First-principles data

crystal, symmetry, theory, computed band gap [eV]
CuY2CsS4, "Cmcm, no. 63", DFT-HSE06, 2.00
TlSbO2, "C2/m, no. 12", r2SCAN+rVV10, 2.13
BiCa2F, "P2_1/c, no. 14", r2SCAN+rVV10, 1.64
NaTe2O4Cl, "P4/mmm, no. 123", DFT-HSE06, 1.38